Computed values

orthorhombic Cu1 In1 La2 Se4 (Cmcm)
functional: r2SCAN+rVV10
formation energy from the elements: -1.52 eV atom⁻¹

triclinic Ag3 C2 O6 (P-1)
functional: r2SCAN+rVV10
B/G: 3.39
speed of sound (longitudinal): 3.43 km s⁻¹
shear-wave speed cs: 1.58 km s⁻¹
mean sound speed: 1.78 km s⁻¹
θD: 228 K
minimum lattice thermal conductivity κ_min: 0.68 W/m·K